DFT results

According to PBEsol+DMFT, YPd2Al (P63/mmc) has a largest lasting magnetic moment of any d shell in the paramagnetic regime of 0.013 Bohr magnetons, a largest instantaneous d-shell magnetic moment of 0.719 Bohr magnetons and a ratio of the quasiparticle effective mass to the band mass of 1.006.

At the optPBE-vdW level, BeCu2PbTe4 (Ama2) shows a density of electronic states g(E) within roughly 0.4 eV on either side of the Fermi level of 0.392 states/eV per atom.

According to r2SCAN+D3(BJ), SnPt2Se6 (C2/m) (-0.5% uniaxial deformation along [010]) has an a of 11.82 Å, a b lattice parameter of 3.728 Å, a length of lattice vector c of 10.38 Å, a mass density of 7.780 g/cm^3, an average nearest-neighbor distance of 2.529 Å and a minimum first-shell distance around Pt of 2.502 Å.

At the PET-MAD-S 1.6 (machine-learned potential) level, Pb3CdSe4 (P4/mmm) (-1.5% uniaxial deformation along [110]) shows an E(ε) − E(0) of 2.206 meV/atom and a uniaxial stress (tension positive) of -1.731 GPa.

According to HSE06, TaZn3 (P-6m2) has a ΔE_f of 0.04 eV/atom.

At the PBEsol level, KVSe2 (P63/mmc) (fixed KNbSe2 cell) shows a Voigt–Reuss–Hill shear modulus of 33.19 GPa, an isotropic Young's modulus in the Voigt–Reuss–Hill (VRH) scheme of 79.83 GPa, a second-order elastic constant C11 of 90.07 GPa, a second-order elastic constant C12 of 27.64 GPa and a second-order elastic constant C13 of 15.01 GPa.

According to PBEsol, Cs2NaVI6 (P-3m1) (+3% shear deformation between [1-100] and [0001]) has a degree of spin polarisation around E_F of 100 %, a maximum local spin moment of 1.930 Bohr magnetons, an E(ε) − E(0) of 0.195 meV/atom and a shear stress τ of 0.051 GPa.

At the HSE06 level, PdPt3Se8 (R-3) (+0.8% biaxial strain in the (0001) plane) shows a volume per atom of 19.8 Å^3/atom.

According to r²SCAN, YNbN2 (P-6m2) has a volume per atom of 12.3 Å^3/atom.

According to TASK, Tl2PdF3Cl (Amm2) has a hole eff. mass (directional harmonic avg.) of 1.167 m_0.

According to HSE06+D3, GaBN2 (P-6m2) (external pressure of 2 GPa) has an electron band mass of 0.60 m_0.

At the SCAN level, CaSc2FeSe6 (R-3) shows a density of electronic states g(E) within roughly 0.2 eV on either side of the Fermi level of 0.547 states/eV per atom, a degree of spin polarisation around E_F of 37.74 % and a maximum local spin moment of 3.625 Bohr magnetons.

At the OFR2 level, Hf4FeCu3 (Pmmm) (+2.4% equibiaxial strain in (001)) shows a density of electronic states g(E) within roughly 0.2 eV on either side of the Fermi level of 0.943 states/eV per atom, a degree of spin polarisation around E_F of 10.29 % and a maximum local spin moment of 1.014 Bohr magnetons.

According to PET-OMat-S (machine-learned potential), MnZn4Sn (R3m) (remark: doubtful) has a Debye temperature derived from elastic moduli of 163.7 K.

At the HSE06 level, CoPtF6 (P-31c) shows a theoretical E_gap of 3.13 eV.

According to r2SCAN+rVV10, InSbSe (Cm) has a ΔE_f of -0.40 eV/atom.

At the PET-OMat-S (machine-learned potential) level, In4P2NSb (Pmm2) shows a lowest ω_opt(Γ) (< 0 if imaginary) of 40.22 cm-1.

According to r²SCAN, Hf2GaN (R3m) (fixed Hf2AlN cell) has a density of electronic states g(E) within roughly 0.2 eV on either side of the Fermi level of 0.332 states/eV per atom and a Fermi velocity averaged over the Fermi surface of 5.305 10⁵ m/s.

According to PBEsol, CeCo2Al3 (P6/mmm) has a volume per atom of 15.5 Å^3/atom.

At the WC level, Co2NiAl4 (R-3m) shows a density of electronic states g(E) within roughly 0.2 eV on either side of the Fermi level of 0.420 states/eV per atom.

At the MACE-MPA-0 (machine-learned potential) level, MnSb4 (Fmmm) (remark: doubtful) shows a Γ-point frequency of the computational cell's topmost phonon branch of 93.38 cm-1.

At the PBEsol level, BeHg4Se5 (I-4) (-1.6% biaxial strain in the (100) plane) shows an E(ε) − E(0) of 2.533 meV/atom and an average in-plane normal stress (+ tensile, − compressive) of -0.984 GPa.

At the PBEsol level, Co2PtNi3 (P3m1) (-1.2% biaxial strain in the (0001) plane) shows a volume per atom of 11.3 Å^3/atom.

According to HSE06+D3(BJ), HfNbSnS6 (P-31c) has a density of electronic states g(E) within roughly 0.4 eV on either side of the Fermi level of 0.179 states/eV per atom.